Within r2SCAN, TiTaSi (I4/mmm) is found to have a magnetic moment of 0.00 Bohr magnetons per atom.

Within r2SCAN, the (001) surface of AgSb2S3Cl (P21/m) is found to have an E_surf of 0.17 J/m².

AgCd2InS4 (Pmn2_1) was studied in r2SCAN+rVV10, where its density ρ equals 4.85 g/cm3, its ΔE vs. competing phases equals 4 meV/atom and its cohesive energy (E_coh) equals 3.27 eV per atom.

Within r2SCAN, ordered Sn0.875Ge0.125O2 (Immm) (remark: no self-trapped carrier was found) is found to have a stabilization energy due to electron self-trapping of 0.00 eV and an EST (electron localised on a metal or metalloid) of 0.00 eV.